Computed values

crystal	space group	functional	result
Fe2CdSiP	I4mm, #107	vdW-DF2	N(E) within ~0.2 eV of EF 0.917 states/eV per atom
AuPt5	P4/mmm, #123	LDA	N(E) within ~0.2 eV of EF 1.461 states/eV per atom
Heusler Ga2IrLi	-	optB88-vdW	N(E) within ~0.2 eV of EF 0.395 states/eV per atom; mean magnitude of the group velocity on the Fermi surface 8.167 10⁵ m/s
AgScY2	P4mm, #99	r²SCAN+SOC	N(E) within ~0.2 eV of EF 1.478 states/eV per atom; mean magnitude of the group velocity on the Fermi surface 2.301 10⁵ m/s